RPBE//r2SCAN+rVV10 run on α-cristobalite SiO2(101) surface with 4.9 single silanol groups/nm², reaction O-H* + B(OMe)3 → O-B(OMe)2* + MeOH (first ligand exchange), slab area 1.63 nm² per cell (remark: r2SCAN+rVV10 missed its lab check on barriers) finished: activation barrier (from the adsorbed state) = 1.30 eV, transition-state energy (relative to the separated reactants) = 1.40 eV, reverse barrier (from the adsorbed products) = 0.99 eV, overall barrier (largest rise from any state to a later one, desorption included) = 1.40 eV